Calculated properties

Hf2Ta3C5 [R-3m, No. 166], uniaxially strained by -1% along [1-100]; DFT (PBEsol); average strain perpendicular to the loading direction 0.221 %
SnSi4Ge5 [I-4m2], -1% uniaxial strain along [001]; DFT (PBEsol); average strain perpendicular to the loading direction 0.295 %
BaSrZr2O6 [P4/mmm, No. 123], uniaxially strained by +0.8% along [001]; r2SCAN meta-GGA; average strain perpendicular to the loading direction -0.156 %
WMo2C3 [P-6m2, No. 187], uniaxially strained by -2% along [1-100]; r2SCAN meta-GGA; average strain perpendicular to the loading direction 0.436 %
ordered In0.5Ga0.5N [P3m1, No. 156], uniaxially strained by -1% along [11-20]; DFT (PBEsol); average strain perpendicular to the loading direction 0.271 %
Mg3H4O5 [P-3m1, No. 164], uniaxially strained by +1% along [1-100]; r2SCAN+D3(BJ); average strain perpendicular to the loading direction -0.196 %
Hf2Si2PI [P4mm, No. 99], uniaxially strained by +2% along [001]; DFT (PBEsol); average strain perpendicular to the loading direction -0.318 %
SnSi6C7 [R3m, No. 160], uniaxially strained by -2.4% along [0001]; DFT (PBEsol); average strain perpendicular to the loading direction 0.301 %
FeLa2BiO6 [R-3], -0.8% uniaxial strain along [1-100]; r2SCAN meta-GGA; average strain perpendicular to the loading direction 0.281 %
YCl3 [P63/m], -0.8% uniaxial strain along [0001]; r2SCAN meta-GGA; average strain perpendicular to the loading direction 0.605 %
Mn2Pd3Ag3 [I4mm, No. 107], uniaxially strained by +1.5% along [001]; DFT (PBE); average strain perpendicular to the loading direction -0.534 %
W2Mn3Si [P6_3/mmc, No. 194], uniaxially strained by -2.4% along [0001]; DFT (PBEsol); average strain perpendicular to the loading direction 0.655 %